Formula	Symmetry	System	Method	Electronic density of states near the Fermi level (within about 0.2 eV) [states/eV per atom]
Fe2GaAs	P21	biaxially strained by +2% in the (001) plane	optB88-vdW	1.076